Calculated properties

mBEEF run on HfPt2Ag (P4/mmm) finished: DOS within ~0.2 eV of EF = 0.243 states/eV per atom, ⟨vF⟩ = 7.960 10⁵ m/s
DFT-LDA run on Sn5Ag (No. 65) finished: DOS within ~0.2 eV of EF = 0.489 states/eV per atom
HISS run on HfGaSi (Imma) finished: DOS within ~0.2 eV of EF = 0.490 states/eV per atom
DFT (PBEsol) run on Zn2Au2MgSr (No. 164) finished: DOS within ~0.2 eV of EF = 0.401 states/eV per atom, shear modulus (VRH average) = 27.65 GPa, isotropic Young's modulus in the Voigt–Reuss–Hill (VRH) scheme = 72.74 GPa, elastic constant C11 = 136.8 GPa, elastic constant C12 = 65.94 GPa, elastic constant C13 = 37.05 GPa